r2SCAN predicts that cubic perovskite BaPaO3 has a largest spin moment within a sphere of 0.73 μB.
r²SCAN+U gives hexagonal cuprous ferrite a largest spin moment within a sphere of 3.99 μB and a best other order less best altermagnet of -4.1 meV per magnetic atom. In experiments on CuFeO2 (delafosite, R-3m), the ordered moment is 4.4 μB (for Fe).
r²SCAN+U+rVV10 gives K2MoBr5Cl [No. 5] a largest spin moment within a sphere of 1.46 μB.
r2SCAN predicts that Ti6MoBi2 [No. 189] has a largest spin moment within a sphere of 0.42 μB.